DFT results

Task: estimate the PET-OMat-S (machine-learned potential) result for tetragonal ordered Ba0.5Sr0.5ZrO3 (P4/mmm).
Answer: energy difference ΔE with respect to the Amm2 ordered configuration 2.151 meV/atom